Simulation summary

* a free-standing (001) film of 6 cation layers cut from polar orthorhombic (Pca21) ZrO2, polar axis c, 1×2 cell, with 2 × (OH⁻ added on the positive face and H⁺ added on the negative face), doped with 1 Be for Zr and 1 O vacancy per 53 Å² cell, dopants in the outermost cation layer at the polarization's positive face: one-shot HSE06 on r2SCAN+rVV10 orbitals and geometries (remark: not checked against measurements; includes a lasting rearrangement of the host) solution energy (taking up wurtzite BeO and giving off monoclinic ZrO2) 0.840 eV per Be